First-principles data

We ran r2SCAN+rVV10 on bis(acetylacetonato)dicarbonylruthenium adsorbed on clean (100)-oriented TiN surface (simulation cell cross-section 1.78 nm²) (remark: the adsorbed molecule has a nearly broken bond) and found that its shortest distance from the molecule's O to the surface's Ti is 2.00 angstrom, its maximum adsorption-induced Ru–O bond stretching in the molecule is 87 % and its adsorbate net charge from Bader analysis is -1.67 e.
We ran r2SCAN+rVV10 on H2O adsorbed on a full inhibitor layer of aniline (bound by aniline → C6H6N* + H*; 4.5 per nm²) on bare C54 TiSi₂(001) surface (simulation cell cross-section 1.57 nm²) (remark: the slab has a lower form) and found that its shortest distance from the molecule's O to the surface's Ti is 2.20 angstrom and its adsorbate net charge from Bader analysis is 0.00 e.